Computed values

ThCoSi [P63/mmc]
functional: r²SCAN
minimum Grüneisen parameter of zone-center modes above 50 cm⁻¹: 0.27
mode Grüneisen parameter of the highest-frequency zone-center phonon: 1.75
dω/dP of the highest-frequency Γ-point mode: 4.83 cm⁻¹ per GPa
ω_max(Γ) without LO-TO splitting: 341 cm^-1
pressure-induced shift rate of the highest-frequency Raman peak: 4.83 cm⁻¹ per GPa
B (hydrostatic compression): 124 GPa

Nb5Si3 (pentaniobium trisilicide) [#140]
functional: r²SCAN
minimum Grüneisen parameter of zone-center modes above 50 cm⁻¹: 1.01
mode Grüneisen parameter of the highest-frequency zone-center phonon: 1.41
dω/dP of the highest-frequency Γ-point mode: 3.29 cm⁻¹ per GPa
ω_max(Γ) without LO-TO splitting: 476 cm^-1
pressure-induced shift rate of the highest-frequency Raman peak: 3.29 cm⁻¹ per GPa
B (hydrostatic compression): 204 GPa